| formula | case | functional | remark | standard Gibbs energy difference (products − reactants) at 25 °C [kJ mol⁻¹] |
|---|---|---|---|---|
| the aqueous conversion of [La(OH)3(H2O)5] (dodecahedral, singlet) to [La(OH)3(H2O)3] (trigonal prismatic, singlet) | balanced by liquid water | ωB97M-V/SMD//B3LYP-D4 with 12 explicit outer waters and a learned potential's vibrations | not checked against measurements; unsure by about 10 kJ/mol | 8.0 |
| the aqueous conversion of [Ge(C6H4O2)2(H2O)2] (octahedral, singlet, ligand bound by 4 phenolic O) to [Ge(C6H4O2)(C6H5O2)(OH)(H2O)] (trigonal bipyramidal, singlet, ligand bound by 3 phenolic O, protonated at phenolic O) | balanced by liquid water; ligand, in any protonation state: catecholate | LC-ωPBE-D3(BJ)/SMD//B3LYP-D4 with no outer waters | not checked against measurements | 10.3 |
| aqueous conversion of [MoF2(OH)2(H2O)2] (distorted octahedral, triplet) to [MoF2(OH)2(H2O)] (trigonal bipyramidal, triplet) | liquid water as the balancing species | LC-ωPBE-D3(BJ)/SMD//B3LYP-D4 with no outer waters | not checked against measurements | 4.1 |
| aqueous conversion of [TiO(C2H3O2)(OH)2(H2O)2]⁻ (distorted octahedral, singlet, ligand bound by 1 carboxyl O) to [Ti(C2H3O2)(OH)4]⁻ (trigonal bipyramidal, singlet, ligand bound by 1 carboxyl O) | balanced by liquid water; ligand, in any protonation state: acetate | PBE0-D3(BJ)/SMD//B3LYP-D4 with no outer waters | not checked against measurements | -20.5 |
| aqueous conversion of [Cu(C6H4O2)(OH)(H2O)]⁻ (square planar, doublet, ligand bound by 2 phenolic O) to [Cu(C6H4O2)(OH)]⁻ (T-shaped, doublet, ligand bound by 2 phenolic O) | balanced by liquid water; ligand, in any protonation state: catecholate | r²SCAN-D4/SMD//B3LYP-D4 with no outer waters | not checked against measurements | 29.4 |
| aqueous conversion of [Fe(C2H6O7P2)(OH)(H2O)3] (octahedral, sextet, ligand bound by 2 phosphoryl O, protonated at alcohol O and phosphoryl O ×2) to [Fe(C2H5O7P2)(H2O)4] (octahedral, sextet, ligand bound by 2 phosphoryl O, protonated at alcohol O and phosphoryl O) | balanced by liquid water; ligand, in any protonation state: 1-hydroxyethane-1,1-diphosphonate | ωB97M-V/SMD//B3LYP-D4 with 12 explicit outer waters and a learned potential's vibrations | not checked against measurements; unsure by about 10 kJ/mol | 4.0 |
| aqueous conversion of [Sr(HPO4)(H2O)7] (square antiprismatic, singlet, ligand bound by 1 phosphoryl O, protonated at phosphoryl O) to [Sr(HPO4)(H2O)6] (pentagonal bipyramidal, singlet, ligand bound by 1 phosphoryl O, protonated at phosphoryl O) | balanced by liquid water; ligand, in any protonation state: phosphate | ωB97M-V/SMD//B3LYP-D4 with no outer waters | not checked against measurements | 9.0 |
| aqueous conversion of [Ga(C2H8N2)2(H2O)2]³⁺ (octahedral, singlet, ligand bound by 4 amine N) to [Ga(C2H8N2)(C2H9N2)(OH)(H2O)2]³⁺ (octahedral, singlet, ligand bound by 3 amine N, protonated at amine N) | balanced by liquid water; ligand, in any protonation state: ethylenediamine | PBE0-D3(BJ)/SMD//B3LYP-D4 with no outer waters | not checked against measurements | 16.5 |
| aqueous conversion of [ZrCl(OH)(H2O)6]²⁺ (dodecahedral, singlet) to [ZrCl(OH)(H2O)5]²⁺ (pentagonal bipyramidal, singlet) | liquid water as the balancing species | PBE0-D3(BJ)/SMD//B3LYP-D4 with no outer waters | not checked against measurements | -10.1 |
| aqueous conversion of [WO2(C3H2O4)(OH)(H2O)]⁻ (distorted octahedral, singlet, ligand bound by 2 carboxyl O) to [WO2(C3H2O4)(OH)]⁻ (trigonal bipyramidal, singlet, ligand bound by 2 carboxyl O) | balanced by liquid water; ligand, in any protonation state: malonate | PBE0-D3(BJ)/SMD//B3LYP-D4 with no outer waters | not checked against measurements | 2.0 |
| aqueous conversion of [Sr(C2H6O7P2)(H2O)5] (square antiprismatic, singlet, ligand bound by 1 alcohol OH and 2 phosphoryl O, protonated at coordinated alcohol O and phosphoryl O ×2) to [Sr(C2H6O7P2)(H2O)7] (capped square antiprismatic, singlet, ligand bound by 1 alcohol OH and 1 phosphoryl OH, protonated at coordinated alcohol O, coordinated phosphoryl O and phosphoryl O) | balanced by liquid water; ligand, in any protonation state: 1-hydroxyethane-1,1-diphosphonate | r²SCAN-D4/SMD//B3LYP-D4 with no outer waters | not checked against measurements | 12.5 |
| aqueous conversion of [Cu(NO3)(H2O)5]⁺ (octahedral, doublet, ligand bound by 1 O) to [Cu(NO3)(H2O)3]⁺ (square pyramidal, doublet, ligand bound by 2 O) | balanced by liquid water; ligand, in any protonation state: nitrate | PBE0-D3(BJ)/SMD//B3LYP-D4 with no outer waters | not checked against measurements | 6.6 |
| aqueous conversion of [Ta(C3H7NO2)(OH)5] (octahedral, singlet, ligand bound by 1 carboxyl O, protonated at amine N) to [Ta(C3H6NO2)(OH)4] (octahedral, singlet, ligand bound by 1 amine N and 1 carboxyl O) | balanced by liquid water; ligand, in any protonation state: β-alaninate | LC-ωPBE-D3(BJ)/SMD//B3LYP-D4 with no outer waters | not checked against measurements | -14.6 |
| aqueous conversion of [Y(C2H4NO2)(H2O)6]²⁺ (dodecahedral, singlet, ligand bound by 1 amine N and 1 carboxyl O) to [Y(C2H4NO2)(H2O)7]²⁺ (capped square antiprismatic, singlet, ligand bound by 1 amine N and 1 carboxyl O) | balanced by liquid water; ligand, in any protonation state: glycinate | ωB97M-V/SMD//B3LYP-D4 with no outer waters | not checked against measurements | 15.8 |
| aqueous conversion of [Co(C5H7O2)(H2O)4]²⁺ (octahedral, quintet, ligand bound by 2 carbonyl O) to [Co(C5H7O2)(H2O)4]²⁺ (octahedral, singlet, ligand bound by 2 carbonyl O) | ligand, in any protonation state: acetylacetonate | PBE0-D3(BJ)/SMD//B3LYP-D4 with no outer waters | not checked against measurements; a ligand is largely a radical, so the oxidation state is only formal | 37.7 |
| aqueous conversion of [BaF(H2O)7]⁺ (dodecahedral, singlet) to [BaF(H2O)7]⁺ (square antiprismatic, singlet) | - | ωB97M-V/SMD//B3LYP-D4 with 12 explicit outer waters and a learned potential's vibrations | not checked against measurements; unsure by about 10 kJ/mol | 6.0 |
| aqueous conversion of [LaCl(H2O)7]²⁺ (square antiprismatic, singlet) to [LaCl(H2O)8]²⁺ (tricapped trigonal prismatic, singlet) | liquid water as the balancing species | r²SCAN-D4/SMD//B3LYP-D4 with no outer waters | not checked against measurements | -0.5 |
| the aqueous conversion of [Zn(C3H4N2)2(H2O)4]²⁺ (octahedral, singlet, ligand bound by 2 ring N, protonated at ring N ×2) to [Zn(C3H4N2)2(H2O)3]²⁺ (trigonal bipyramidal, singlet, ligand bound by 2 ring N, protonated at ring N ×2) | balanced by liquid water; ligand, in any protonation state: pyrazole | ωB97M-V/SMD//B3LYP-D4 with no outer waters | not checked against measurements | 4.0 |
| the aqueous conversion of [In(C6H8N3O2)(H2O)3]²⁺ (octahedral, singlet, ligand bound by 1 amine N, 1 carboxyl O and 1 ring N, protonated at ring N) to [In(C6H8N3O2)(H2O)4]²⁺ (pentagonal bipyramidal, singlet, ligand bound by 1 amine N, 1 carboxyl O and 1 ring N, protonated at ring N) | balanced by liquid water; ligand, in any protonation state: L-histidinate | LC-ωPBE-D3(BJ)/SMD//B3LYP-D4 with no outer waters | not checked against measurements | 20.4 |
| aqueous conversion of [SiO(C2H2O3)(OH)2]²⁻ (tetrahedral, singlet, ligand bound by 1 alcohol O) to [Si(C2H2O3)(OH)4]²⁻ (trigonal bipyramidal, singlet, ligand bound by 1 alcohol O) | balanced by liquid water; ligand, in any protonation state: glycolate | ωB97M-V/SMD//B3LYP-D4 with 12 explicit outer waters and a learned potential's vibrations | not checked against measurements; unsure by about 10 kJ/mol | 30.0 |
| aqueous conversion of [Zn(NH3)2(H2O)4]²⁺ (octahedral, singlet) to [Zn(NH3)2(H2O)3]²⁺ (trigonal bipyramidal, singlet) | liquid water as the balancing species | ωB97M-V/SMD//B3LYP-D4 with 12 explicit outer waters and a learned potential's vibrations | not checked against measurements; unsure by about 10 kJ/mol | 10.0 |
| aqueous conversion of [In(C6H4NO2)(H2O)4]²⁺ (octahedral, singlet, ligand bound by 1 carboxyl O and 1 ring N) to [In(C6H4NO2)(H2O)5]²⁺ (capped trigonal prismatic, singlet, ligand bound by 1 carboxyl O and 1 ring N) | balanced by liquid water; ligand, in any protonation state: picolinate | PBE0-D3(BJ)/SMD//B3LYP-D4 with no outer waters | not checked against measurements | 16.3 |
| aqueous conversion of [TaO(C2HO4)(C2O4)(H2O)2] (pentagonal bipyramidal, singlet, ligand bound by 4 carboxyl O, protonated at carboxyl O) to [Ta(C2O4)2(OH)(H2O)2] (pentagonal bipyramidal, singlet, ligand bound by 4 carboxyl O) | balanced by liquid water; ligand, in any protonation state: oxalate | r²SCAN-D4/SMD//B3LYP-D4 with no outer waters | not checked against measurements | -9.7 |
| aqueous conversion of [Sn(NO3)(H2O)3]⁺ (roughly square pyramidal, singlet, ligand bound by 2 O) to [Sn(NO3)(H2O)4]⁺ (square pyramidal, singlet, ligand bound by 1 O) | balanced by liquid water; ligand, in any protonation state: nitrate | ωB97M-V/SMD//B3LYP-D4 with no outer waters | not checked against measurements | 17.5 |
| aqueous conversion of [Ca(H2PO4)(H2O)7]⁺ (dodecahedral, singlet, ligand bound by 1 phosphoryl O, protonated at phosphoryl O ×2) to [Ca(H2PO4)(H2O)6]⁺ (capped trigonal prismatic, singlet, ligand bound by 1 phosphoryl O, protonated at phosphoryl O ×2) | balanced by liquid water; ligand, in any protonation state: phosphate | r²SCAN-D4/SMD//B3LYP-D4 with no outer waters | not checked against measurements | -4.3 |
| aqueous conversion of [MoO2(C3H3O4)2(H2O)] (distorted octahedral, singlet, ligand bound by 3 carboxyl O, protonated at carboxyl O ×2) to [MoO2(C3H3O4)2] (octahedral, singlet, ligand bound by 4 carboxyl O, protonated at carboxyl O ×2) | balanced by liquid water; ligand, in any protonation state: malonate | LC-ωPBE-D3(BJ)/SMD//B3LYP-D4 with no outer waters | not checked against measurements | -8.8 |
| aqueous conversion of [Hf(H2PO2)(OH)3(H2O)2] (distorted octahedral, singlet, ligand bound by 1 O) to [Hf(H2PO2)(OH)3(H2O)3] (pentagonal bipyramidal, singlet, ligand bound by 1 O) | balanced by liquid water; ligand, in any protonation state: hypophosphite | ωB97M-V/SMD//B3LYP-D4 with no outer waters | not checked against measurements | 26.1 |
| aqueous conversion of [MoF3(OH)(H2O)2] (distorted octahedral, triplet) to [MoF3(OH)(H2O)2] (octahedral, singlet) | - | PBE0-D3(BJ)/SMD//B3LYP-D4 with no outer waters | not checked against measurements | 92.7 |
| aqueous conversion of [Cd(C2H4NO2)(H2O)4]⁺ (octahedral, singlet, ligand bound by 1 amine N and 1 carboxyl O) to [Cd(C2H4NO2)(H2O)5]⁺ (octahedral, singlet, ligand bound by 1 amine N) | balanced by liquid water; ligand, in any protonation state: glycinate | r²SCAN-D4/SMD//B3LYP-D4 with no outer waters | not checked against measurements | 24.9 |
| aqueous conversion of [Hf(C3H2O4)(H2O)6]²⁺ (square antiprismatic, singlet, ligand bound by 2 carboxyl O) to [Hf(C3H3O4)(OH)(H2O)5]²⁺ (dodecahedral, singlet, ligand bound by 2 carboxyl O, protonated at carboxyl O) | balanced by liquid water; ligand, in any protonation state: malonate | r²SCAN-D4/SMD//B3LYP-D4 with no outer waters | not checked against measurements | 7.8 |
| aqueous conversion of [Ni(C3H6NO3)(H2O)4]⁺ (octahedral, triplet, ligand bound by 1 amine N and 1 carboxyl O, protonated at alcohol O) to [Ni(C3H6NO3)(H2O)3]⁺ (octahedral, triplet, ligand bound by 1 alcohol OH, 1 amine N and 1 carboxyl O, protonated at coordinated alcohol O) | balanced by liquid water; ligand, in any protonation state: L-serinate | ωB97M-V/SMD//B3LYP-D4 with 12 explicit outer waters and a learned potential's vibrations | not checked against measurements; unsure by about 10 kJ/mol | 13.0 |
| the aqueous conversion of [Ce(C6H5O7)(H2O)6] (capped square antiprismatic, doublet, ligand bound by 1 alcohol OH and 2 carboxyl O, protonated at coordinated alcohol O) to [Ce(C6H5O7)(H2O)5] (dodecahedral, doublet, ligand bound by 1 alcohol OH and 2 carboxyl O, protonated at coordinated alcohol O) | balanced by liquid water; ligand, in any protonation state: citrate | LC-ωPBE-D3(BJ)/SMD//B3LYP-D4 with no outer waters | not checked against measurements | -10.1 |